Task: estimate the r2SCAN on r2SCAN+rVV10 geometries result for a surface Zn atom (bonded to 2 O, and to 2 Cl of the adsorbate; 0.2 Å above the adsorbate-free surface's top heavy atom) beside the adsorbed product of the step MoO2Cl* → MoO2* + Cl* (earlier: MoO2Cl2 dissociates at its bond to Cl) on bare wurtzite ZnO(10-10) surface (coverage 0.75 per nm²) (remark: the product may have lower forms).
Answer: Zn Bader charge (ground state) 1.26 e and Bader atomic charge q(Zn) in the core-hole final state, hole charge counted 1.80 e